DFT results

Crystal	System	Functional	Remark	ΔE_elec of reaction [eV]	Free energy of reaction, ΔG_r, at 200 °C and a partial pressure of 1 bar for each gas [eV]	Free energy of reaction, ΔG_r, at 300 °C and a partial pressure of 1 bar for each gas [eV]	Free energy of reaction, ΔG_r, at 400 °C and a partial pressure of 1 bar for each gas [eV]
reaction Mo((CH3)3CN)2(N(CH3)2)2(g) + 2 SiH2Cl2(g) → MoSi2(s) + 2 CH3C(CH2)CH3(g) + 2 CH3NCH2(g) + 2 H2(g) + N2(g) + 4 HCl(g)	-	RPBE//rev-vdW-DF2	this method missed its lab check, putting depositions too far uphill	4.06	-2.05	-3.15	-4.26
deposition of Mo(s) from MoCl5(g) and 5/2 CH3OH(g), releasing 5/2 HCHO(g) and 5 HCl(g)	-	optB88-vdW//rev-vdW-DF2	this method missed its lab check, putting depositions too far uphill	3.81	0.66	0.14	-0.38
reaction 2 MoBr4(g) + 8/3 (CH3)2NNH2(g) → Mo2N(s) + 8/3 CH3NCH2(g) + 5/6 N2(g) + 8 HBr(g)	-	rev-vdW-DF2	this method missed its lab check, putting depositions too far uphill	1.99	-3.57	-4.49	-5.40
the reaction Ir(CH2CHCH2)3(g) + 21/2 chd(g) → Ir(s) + 21/2 C6H6(g) + 9 CH4(g)	chd: 1,3-cyclohexadiene	r2SCAN+rVV10//rev-vdW-DF2	this method missed its lab check, putting depositions too far uphill	-13.18	-18.44	-19.42	-20.40
5 Ti(N(CH3)2)4(g) + 3 Si2H6(g) → Ti5Si3(s) + 20 CH3NCH2(g) + 13 H2(g) + 3 SiH4(g)	-	RPBE//rev-vdW-DF2	this method missed its lab check, putting depositions too far uphill	21.33	-0.37	-4.16	-7.97
reaction Sc(Me-amd)Cp2(g) + 1/2 Si2H6(g) → ScSi(s) + 5/2 CpH(g) + 3/2 HCN(g) + 11/4 H2(g) + 1/4 N2(g)	Me-amd: N,N'-dimethylacetamidinate	optB88-vdW//rev-vdW-DF2	this method missed its lab check, putting depositions too far uphill	5.91	1.77	1.03	0.30
the reaction 1/2 [Cu(iPr-amd)]2(g) + 2 Al(CH3)3(g) → CuAl(s) + Al(iPr-amd)(CH3)2(g) + 4 CH3(g)	iPr-amd: N,N'-diisopropylacetamidinate	optB88-vdW//rev-vdW-DF2	this method missed its lab check, putting depositions too far uphill	4.68	2.81	2.48	2.16
reaction 26 TiSi(s) + Ti(N(CH3)2)3Cp(g) → 13 TiSi2(s) + 11 TiC(s) + 3 TiN(s) + 23/2 H2(g)	-	optB88-vdW//rev-vdW-DF2	this method missed its lab check, putting depositions too far uphill	-9.02	-17.53	-18.74	-19.95
reaction Cu(hfac)(cod)(g) + 3 [Al(CH3)2Cl]2(g) → CuAl2(s) + Al(hfac)(CH3)2(g) + 3 Al(CH3)Cl2(g) + cod(g) + 7/3 CH3CCH(g) + 35/6 H2(g)	cod: 1,5-cyclooctadiene, hfac: hexafluoroacetylacetonate	r2SCAN+rVV10//rev-vdW-DF2	this method missed its lab check, putting depositions too far uphill	9.68	2.70	1.49	0.29
reaction Ti(CH3)2Cp2(g) + 31/3 SiH2Cl2(g) → TiSi2(s) + 25/3 SiCl2(g) + 6 C2H4(g) + 13/3 H2(g) + 4 HCl(g)	-	RPBE//rev-vdW-DF2	this method missed its lab check, putting depositions too far uphill	13.69	5.33	3.66	2.01
reaction Ni(EtCp)2(g) + SiH3Cl(g) → NiSi(s) + 2 cyclo[C(CHCH3)CHCHCHCH](g) + 2 H2(g) + HCl(g)	-	optB88-vdW//rev-vdW-DF2	this method missed its lab check, putting depositions too far uphill	1.13	-1.09	-1.48	-1.88
reaction Cu(P(CH3)3)Cp(g) + 1/2 HCHO(g) → Cu(s) + CpH(g) + P(CH3)3(g) + 1/2 CO(g)	-	r2SCAN+rVV10//rev-vdW-DF2	this method missed its lab check, putting depositions too far uphill	-0.08	-0.77	-0.90	-1.02
reaction 3 MoBr4(g) + SiHCl3(g) + 11/2 H2(g) → Mo3Si(s) + 3/2 Br2(g) + 9 HBr(g) + 3 HCl(g)	-	RPBE//rev-vdW-DF2	this method missed its lab check, putting depositions too far uphill	5.45	2.98	2.49	2.02
reaction Ni(EtCp)2(g) + Si2H6(g) → NiSi2(s) + EtCpH(g) + cyclo[C(CHCH3)CHCHCHCH](g) + 3 H2(g)	EtCpH: 1-ethylcyclopentadiene	r2SCAN+rVV10//rev-vdW-DF2	this method missed its lab check, putting depositions too far uphill	-0.81	-2.65	-2.99	-3.34
reaction Ni(iPr-amd)2(g) + 3/4 [AlH(CH3)2]2(g) → NiAl(s) + 1/2 Al(CH3)3(g) + 2 CH3CH(CH3)NC(CH3)NC(CH3)CH3(g) + H2(g) + 3/2 CH4(g)	iPr-amd: N,N'-diisopropylacetamidinate	rev-vdW-DF2	this method missed its lab check, putting depositions too far uphill	-1.04	-3.66	-4.15	-4.63
reaction 7 AlH3(N(CH3)3)(g) + 3 [CuCl]3(g) → Cu9Al4(s) + 3 AlCl3(g) + 7 N(CH3)3(g) + 21/2 H2(g)	-	RPBE//rev-vdW-DF2	this method missed its lab check, putting depositions too far uphill	-12.89	-18.84	-19.99	-21.16